Calculated properties

r2SCAN-D4//ωB97X-D3(BJ) gives the gas-phase dissociative ionization e⁻ + Si(O)H(OH) → SiO(OH)⁺ + H + 2 e⁻ (remark: not checked against measurements) a thermochemical threshold energy at 0 K of 12.83 eV. B2GP-PLYP-D3(BJ)//ωB97X-D3(BJ) gives the gas-phase dissociative ionization e⁻ + GeMe3(OSiMe3) → GeMe3⁺ + OSiMe3 + 2 e⁻ (remark: not checked against measurements) a thermochemical threshold energy at 0 K of 11.16 eV. CCSD(T)//ωB97X-D3(BJ) predicts that the gas-phase DEA reaction CrOBr2 + e⁻ → CrBr2 + O⁻ (remark: not checked against measurements; some of this molecule's thresholds have a large triples correction; spin-contaminated) has a thermochemical threshold energy at 0 K of 3.59 eV. CCSD(T)//ωB97X-D3(BJ) gives dissociative electron attachment to gas-phase Ge(OH)4 producing Ge(OH)3⁻ and OH (remark: not checked against measurements) a thermochemical threshold energy at 0 K of 2.09 eV. ωB97M-V//ωB97X-D3(BJ) gives the gas-phase ion-pair formation e⁻ + Nb(NtBu)(NEt2)3 → Nb(NEt2)3⁺ (rearranged) + NtBu⁻ + e⁻ (remark: not checked against measurements) a thermochemical threshold energy at 0 K of 10.18 eV. PBE0-D3(BJ)//ωB97X-D3(BJ) gives the gas-phase dissociative ionization e⁻ + NI → N + I⁺ + 2 e⁻ (remark: not checked against measurements) a thermochemical threshold energy at 0 K of 12.19 eV. ωB97M-V//ωB97X-D3(BJ) gives the process MoOF2(g) + e⁻ → MoF2(g) + O⁺(g) + 2e⁻ (remark: not checked against measurements) a thermochemical threshold energy at 0 K of 20.43 eV. ωB97M-V//ωB97X-D3(BJ) predicts that the gas-phase dissociative ionization e⁻ + CdF → Cd⁺ + F + 2 e⁻ (remark: not checked against measurements) has a thermochemical threshold energy at 0 K of 11.39 eV. ωB97M-V//ωB97X-D3(BJ) predicts that the gas-phase dissociative electron attachment e⁻ + SeEtCl → SeCl⁻ + C2H5 (remark: not checked against measurements) has a thermochemical threshold energy at 0 K of 0.17 eV. B2GP-PLYP-D3(BJ)//ωB97X-D3(BJ) predicts that the gas-phase dissociative electron attachment e⁻ + AlH(iBu) → AlH⁻ + iBu (remark: not checked against measurements) has a thermochemical threshold energy at 0 K of 1.69 eV. B2GP-PLYP-D3(BJ)//ωB97X-D3(BJ) predicts that the gas-phase dissociative ionization e⁻ + GeCl2(PMe3) → GeCl(PMe3)⁺ + Cl + 2 e⁻ (remark: not checked against measurements) has a thermochemical threshold energy at 0 K of 9.98 eV. B2GP-PLYP-D3(BJ)//ωB97X-D3(BJ) predicts that the gas-phase dissociative electron attachment e⁻ + CuCl(vtms) → CuCl⁻ + SiMe3(vinyl) (vtms: vinyltrimethylsilane) (remark: not checked against measurements) has a thermochemical threshold energy at 0 K of 0.63 eV. PBE0-D3(BJ)//ωB97X-D3(BJ) predicts that the gas-phase dissociative ionization e⁻ + AlMe3(NHMe2) → AlMe2(NHMe2)⁺ + CH3 + 2 e⁻ (remark: not checked against measurements) has a thermochemical threshold energy at 0 K of 8.28 eV. CCSD(T)//ωB97X-D3(BJ) predicts that the gas-phase dissociative electron attachment e⁻ + Si(NMe2) → Si + NMe2⁻ (remark: not checked against measurements) has a thermochemical threshold energy at 0 K of 3.43 eV. ωB97M-V//ωB97X-D3(BJ) predicts that the gas-phase dissociative ionization e⁻ + In(acac)3 → In(acac)2 + acac⁺ (rearranged) + 2 e⁻ (acac: acetylacetonato) (remark: not checked against measurements) has a thermochemical threshold energy at 0 K of 12.15 eV. r2SCAN-D4//ωB97X-D3(BJ) predicts that the gas-phase ion-pair formation e⁻ + InMe3(PMe3) → InMe3⁻ + PMe3⁺ + e⁻ (remark: not checked against measurements) has a thermochemical threshold energy at 0 K of 7.92 eV.